A N substitutional on S (next to 2 Hf and 1 Ti) in ordered Hf0.5Ti0.5SSe (No. 6) (1 out of 8) was studied in SevenNet-l3i5 (machine-learned potential) (remark: doubtful: it includes the strain energy of another functional's geometry), where its energy of substitution equals 0.66 eV.